formula; case; theory; remark; F–Cl bond length [Å]; F–Zn bond length to the surface [Å]; vertical distance above the highest heavy atom of the adsorbate-free surface [Å]
wurtzite (B4) ZnO with a bare (10-10) surface; "F atom (in ClF2; bonded to Cl, and to Zn of the surface) of reacted ClF3 (split into ClF2 (on O and Zn) and F (on Zn)), adsorbate coverage of 0.75 per nm²"; r2SCAN+rVV10; other products may be lower; 1.95; 2.03; 1.5